DFT results

r2SCAN+U run on Cr₂PaSbO₈ [#119] finished: magnitude of the Cr spin magnetic moment with spin-orbit coupling = 1.51 μB, net spin magnetisation including spin-orbit coupling = 3.99 μB per formula unit
r2SCAN+rVV10 run on LiYNpS₄ [#74] finished: magnitude of the Np spin magnetic moment with spin-orbit coupling = 2.78 μB
r2SCAN+rVV10 run on Zn₃MnTe₄ [#215] finished: magnitude of the Mn spin magnetic moment with spin-orbit coupling = 4.34 μB
DFT-r2SCAN run on Rb₂AuPuO₆ [#139] finished: magnitude of the Pu spin magnetic moment with spin-orbit coupling = 0.92 μB
r2SCAN+rVV10 run on Tl₄Sc₃PaTe₈ [#166] finished: magnitude of the Sc spin magnetic moment with spin-orbit coupling = 0.14 μB, magnitude of the Pa spin magnetic moment with spin-orbit coupling = 1.08 μB
r2SCAN+rVV10 run on CeAuSb2 [P4/nmm] finished: magnitude of the Ce spin magnetic moment with spin-orbit coupling = 0.91 μB
DFT-r2SCAN run on VAuGa [#129] finished: magnitude of the V spin magnetic moment with spin-orbit coupling = 1.38 μB
r2SCAN+U run on Ac₃Ni₂AlO₉ [#164] finished: magnitude of the Ni spin magnetic moment with spin-orbit coupling = 1.22 μB, net spin magnetisation including spin-orbit coupling = 2.00 μB per formula unit